DFT results

| Formula | Symmetry | Case | Method | Long-wave refractive index by DMFT |
|---|---|---|---|---|
| monoclinic HfVO<sub>4</sub> | P2/c | double counting: following, bands: r2scan, kelvin: 600, wavelength: 633 | r2SCAN+DMFT at 600 K with no U on the anions, paramagnetic, at long wavelengths | 2.50 |